Compound & Symmetry & Case & Method & Remark & Result \\
\hline
ordered LiTa$_{0.75}$Nb$_{0.25}$O$_{3}$ & R3 & $\mathrm{Sn_{Ta}}$ center & r2SCAN, against HSE06's band edges & - & donor depth below E$_{c}$ 4.39 eV; acceptor energy level E$_{A}$ measured from the top of the valence band 1.15 eV; energy separation between the deepest defect level and the nearest band edge 1.15 eV \\
BaSrO2 & R-3m & interstitial Br & r2SCAN, against HSE06's band edges & - & donor depth below E$_{c}$ 2.16 eV; energy separation between the deepest defect level and the nearest band edge 1.91 eV \\
orthorhombic yttrium tungstate & Pbcn & $\mathrm{H_{i}}$ center & r2SCAN, against HSE06's band edges & - & donor depth below E$_{c}$ 1.79 eV; acceptor energy level E$_{A}$ measured from the top of the valence band 4.36 eV; energy separation between the deepest defect level and the nearest band edge 1.79 eV; ΔE$_{form}$(H_i, q = +1, E$_{F}$ = E$_{VBM}$) for a H$_{2}$ gas reservoir -2.22 eV \\
ordered Cd$_{0.5}$Zn$_{0.5}$SiAs$_{2}$ & I$\bar{4}$ & $\mathrm{B_{Si}}$ center & r2SCAN, against HSE06's band edges & - & donor depth below E$_{c}$ 1.68 eV \\
Sn$_{2}$OF$_{5}$ & C2/m & $\mathrm{H_{i}}$ center & r2SCAN, against HSE06's band edges & - & donor depth below E$_{c}$ 0.92 eV; energy separation between the deepest defect level and the nearest band edge 0.92 eV; ΔE$_{form}$(H_i, q = +1) at the VBM -1.13 eV \\
Sr2OCl2 & Ibam & Sr vacancy & r2SCAN+rVV10, against HSE06's band edges & - & donor depth below E$_{c}$ 4.17 eV; acceptor energy level E$_{A}$ measured from the top of the valence band 1.97 eV; energy separation between the deepest defect level and the nearest band edge 2.16 eV \\
SnAg$_{2}$Te$_{2}$S & Cmc2$_{1}$ & $\mathrm{Zn_{i}}$ center & r2SCAN+rVV10, against HSE06's band edges & - & donor depth below E$_{c}$ 0.21 eV; energy separation between the deepest defect level and the nearest band edge 0.26 eV \\
Ba$_{2}$SiTe$_{4}$ & P2$_{1}$/m & $\mathrm{Mn_{i}}$ center & r2SCAN+rVV10, against HSE06's band edges & - & donor depth below E$_{c}$ 0.54 eV; acceptor energy level E$_{A}$ measured from the top of the valence band 1.41 eV; energy separation between the deepest defect level and the nearest band edge 0.81 eV \\
alpha-YDS & - & $\mathrm{S_{i}}$ center & r2SCAN, against HSE06's band edges & - & donor depth below E$_{c}$ 4.22 eV; acceptor energy level E$_{A}$ measured from the top of the valence band 3.56 eV; energy separation between the deepest defect level and the nearest band edge 2.98 eV \\
Ga$_{2}$Sr$_{2}$O$_{5}$ & Pbca & $\mathrm{Mg_{i}}$ center & r2SCAN, against HSE06's band edges & - & donor depth below E$_{c}$ 1.08 eV; energy separation between the deepest defect level and the nearest band edge 1.08 eV \\
ordered Ga$_{0.25}$Al$_{1.75}$O$_{3}$ & R$\bar{3}$ & $\mathrm{Fe_{i}}$ center & r2SCAN, against HSE06's band edges & - & donor depth below E$_{c}$ 1.05 eV; acceptor energy level E$_{A}$ measured from the top of the valence band 6.35 eV; energy separation between the deepest defect level and the nearest band edge 2.57 eV \\
MgAs$_{2}$ & I4$_{1}$22 & $\mathrm{Ti_{As}}$ center & r2SCAN, against HSE06's band edges & - & donor depth below E$_{c}$ 0.76 eV; acceptor energy level E$_{A}$ measured from the top of the valence band 1.45 eV; energy separation between the deepest defect level and the nearest band edge 0.73 eV \\
magnesium dimolybdate (MgMo$_{2}$O$_{7}$) & P2$_{1}$/c & $\mathrm{F_{i}}$ center & r2SCAN, against HSE06's band edges & - & donor depth below E$_{c}$ 3.85 eV; acceptor energy level E$_{A}$ measured from the top of the valence band 1.92 eV; energy separation between the deepest defect level and the nearest band edge 1.92 eV \\
Al$_{3}$YN$_{4}$ & Cm & $\mathrm{Ti_{Y}}$ center & r2SCAN, against HSE06's band edges & - & donor depth below E$_{c}$ 0.75 eV; energy separation between the deepest defect level and the nearest band edge 0.75 eV \\
tetragonal lanthanum orthovanadate & I4$_{1}$/amd & $\mathrm{Hf_{V}}$ center & r2SCAN, against HSE06's band edges & - & donor depth below E$_{c}$ 3.56 eV; peak emission energy E$_{em}$ of the defect 2.43 eV; classical capture barrier 1.49 eV \\
Au2(SeO3)2(SeO4) & Cmc21 & Si on Se's site & r2SCAN+rVV10, against HSE06's band edges & - & donor depth below E$_{c}$ 1.83 eV; acceptor energy level E$_{A}$ measured from the top of the valence band 2.35 eV; energy separation between the deepest defect level and the nearest band edge 0.84 eV; peak emission energy E$_{em}$ of the defect 1.59 eV; classical capture barrier 2.61 eV \\
Hg$_{2}$MgS$_{3}$ & Imm2 & $\mathrm{Ge_{S}}$ center & r2SCAN+rVV10, against HSE06's band edges & - & donor depth below E$_{c}$ 0.52 eV; acceptor energy level E$_{A}$ measured from the top of the valence band 1.42 eV; energy separation between the deepest defect level and the nearest band edge 0.67 eV \\
Sr5Ga6O14 & P21/c & Bi on Sr's site & r2SCAN, against HSE06's band edges & - & donor depth below E$_{c}$ 0.84 eV; acceptor energy level E$_{A}$ measured from the top of the valence band 4.02 eV; energy separation between the deepest defect level and the nearest band edge 0.84 eV \\
beta-triboron silicide & - & $\mathrm{Co_{i}}$ center & r2SCAN, against HSE06's band edges & - & donor depth below E$_{c}$ 0.82 eV; acceptor energy level E$_{A}$ measured from the top of the valence band 1.84 eV; energy separation between the deepest defect level and the nearest band edge 0.82 eV \\
Bi24V2O41 & P222 & Cd on Bi's site & r2SCAN, against HSE06's band edges & - & donor depth below E$_{c}$ 2.18 eV; acceptor energy level E$_{A}$ measured from the top of the valence band 0.62 eV; energy separation between the deepest defect level and the nearest band edge 0.62 eV \\
ZnIn2SnSb4 & I-42m & interstitial K & a hydrogen-like model (on r2SCAN's band mass) & a hydrogen-like estimate & donor depth below E$_{c}$ 0.00 eV; energy separation between the deepest defect level and the nearest band edge 0.00 eV \\
silver tetrathioarsenate (Ag$_{3}$AsS$_{4}$) & Pmn2$_{1}$ & $\mathrm{Zr_{As}}$ center & r2SCAN, against HSE06's band edges & - & donor depth below E$_{c}$ 1.33 eV; acceptor energy level E$_{A}$ measured from the top of the valence band 0.23 eV; energy separation between the deepest defect level and the nearest band edge 0.23 eV \\
CdBa$_{2}$Se$_{3}$ & Pnma & $\mathrm{V_{Cd}}$ center & r2SCAN+rVV10, against HSE06's band edges & - & donor depth below E$_{c}$ 2.25 eV; acceptor energy level E$_{A}$ measured from the top of the valence band 0.92 eV; energy separation between the deepest defect level and the nearest band edge 0.92 eV \\
orthorhombic calcium titanium oxide & Pnma & $\mathrm{H_{i}}$ center & a hydrogen-like model (on r2SCAN's band mass) & a hydrogen-like estimate & donor depth below E$_{c}$ 0.00 eV; energy separation between the deepest defect level and the nearest band edge 0.00 eV \\